First-principles data

We ran r²SCAN+rVV10 on SSeTe2Ti2 (#160) (remark: doubtful: it includes the strain energy of another functional's geometry) and found that its enthalpy of formation is -1.02 eV atom⁻¹.

We ran rVV10 on Cu5S4Te (#160) (remark: doubtful: it includes the strain energy of another functional's geometry) and found that its enthalpy of formation is -0.22 eV atom⁻¹.

When Zr3Pd4BiAs3 (zirconium palladium bismuth arsenide) (#23) is calculated with PBEsol, the enthalpy of formation is -0.67 eV atom⁻¹.

We ran MS1 on Ti2SnO6 (titanium tin oxide) (#162) and found that its enthalpy of formation is -2.70 eV atom⁻¹.

We ran r²SCAN+rVV10 on LiZnAs (lithium zinc arsenide) (#166) and found that its enthalpy of formation is -0.43 eV atom⁻¹.

When intermetallic Rb2CaMgBi2 (#115) is calculated with PBEsol, the enthalpy of formation is -0.61 eV atom⁻¹.

We ran optPBE-vdW on Ca5P8 (C2/m) and found that its enthalpy of formation is -1.00 eV atom⁻¹.

When Au3S2Te2V (#35) is calculated with PBEsol, the enthalpy of formation is -0.22 eV atom⁻¹.

We ran r²SCAN on ScZrN (scandium zirconium nitride) (#187) and found that its enthalpy of formation is -1.39 eV atom⁻¹.

When BaPt2P4 (barium platinum phosphide) (#71) is calculated with rMS-RPBEl, the enthalpy of formation is -0.69 eV atom⁻¹.

When HfNb3C4 (hafnium niobium carbide) (#221) is calculated with RPA@r²SCAN, the enthalpy of formation is -0.75 eV atom⁻¹.

We ran HSE06 on BrF2Na (#194) and found that its enthalpy of formation is -1.73 eV atom⁻¹.

When intermetallic ReIn (#191) is calculated with LAK (remark: doubtful: it includes the strain energy of another functional's geometry), the enthalpy of formation is 0.31 eV atom⁻¹.

When intermetallic Y2InSn (#38) is calculated with r²SCAN, the enthalpy of formation is -0.78 eV atom⁻¹.

When intermetallic WPt2Ni2 (#12) is calculated with r²SCAN, the enthalpy of formation is -0.21 eV atom⁻¹.

When Hf2TaNbGe2 (Immm) is calculated with BEEF-vdW, the enthalpy of formation is -0.56 eV atom⁻¹.

When Pt4Ag6LiAu (I4/mmm) is calculated with AM05 (remark: doubtful: it includes the strain energy of another functional's geometry), the enthalpy of formation is -0.05 eV atom⁻¹.

We ran MACE-MPA-0 (machine-learned potential) on RbHgBiBr6 (rubidium mercury bismuth bromide) (#149) and found that its enthalpy of formation is -1.07 eV atom⁻¹.

We ran r²SCAN on La2LuScO6 (P-6m2) and found that its enthalpy of formation is -3.46 eV atom⁻¹.

We ran r²SCAN+SOC on Cd4S4TeZn (#44) (remark: doubtful: it includes the strain energy of another functional's geometry) and found that its enthalpy of formation is -0.76 eV atom⁻¹.

We ran LDA on intermetallic Au2Sn (#139) and found that its enthalpy of formation is -0.10 eV atom⁻¹.

We ran r²SCAN on As2Ga3Hg3SbTe3 (#8) and found that its enthalpy of formation is -0.22 eV atom⁻¹.

When AlNaP2S6 (#5) is calculated with rVV10, the enthalpy of formation is -0.75 eV atom⁻¹.

We ran r²SCAN on MgCdSe2 (R3m) and found that its enthalpy of formation is -1.11 eV atom⁻¹.